CaPtTeO6 (space group P312), at 300 K / r2SCAN / phonon frequency below which 50% of the heat is carried 85 cm⁻¹ / phonon frequency below which 90% of the heat is carried 163 cm⁻¹
TbTlTe2 (space group R-3m, no. 166), conduction electrons / HSE06 / Seebeck coefficient at 900 K and a carrier concentration of 1e+18 cm⁻³ -605 μV K⁻¹ / Seebeck coefficient at 900 K and a carrier concentration of 1e+19 cm⁻³ -516 μV K⁻¹ / Seebeck coefficient at 900 K and a carrier concentration of 1e+20 cm⁻³ -320 μV K⁻¹ / Seebeck coefficient at 900 K and a carrier concentration of 1e+21 cm⁻³ -129 μV K⁻¹